Compound; Space group; System; Method; Remark; Energy of formation [eV]
monoclinic ordered Sc₀.₅In₀.₂₅Al₀.₂₅N; P2/m, monoclinic; neutral In vacancy (V_{In}), relative to the pure elements, supercell of 32 atoms; PBEsol; doubtful; 4.57
trigonal ordered Hf₀.₅Zr₀.₅S₂; P3̄m1, trigonal; neutral Zr vacancy (V_{Zr}), relative to the pure elements, supercell of 24 atoms; SCAN; doubtful: it includes the strain energy of another functional's geometry; 9.76
rhombohedral ordered Ge₀.₅Si₀.₅C; R3m, rhombohedral; neutral Ge vacancy (V_{Ge}), relative to the pure elements, supercell of 28 atoms; PBE; -; 4.01
trigonal ordered Mg₀.₂₅Zn₀.₇₅O; P3m1, trigonal; neutral Zn vacancy (V_{Zn}) (site 4 of 6), relative to the pure elements, supercell of 48 atoms; PBEsol; -; 5.50
H₂O₆P₂Zr; -; neutral H vacancy (V_{H}) in a sheet, relative to the pure elements, supercell of 33 atoms; MACE-MPA-0 (machine-learned potential); -; 1.76
wurtzite boron monophosphide; -; neutral P self-interstitial (Pᵢ), supercell of 36 atoms, under boron-rich conditions; MACE-MPA-0 (machine-learned potential); -; 5.45
rhombohedral C₂HfTa; R3̄m, rhombohedral; neutral Ta vacancy (V_{Ta}), relative to the pure elements, supercell of 28 atoms; MACE-MPA-0 (machine-learned potential); -; 5.83
monoclinic Si₁₁Sn; Cm, monoclinic; neutral Si vacancy (V_{Si}) (site 11 of 11), supercell of 36 atoms, under silicon-rich conditions; PBEsol; doubtful: it includes the strain energy of another functional's geometry; 1.32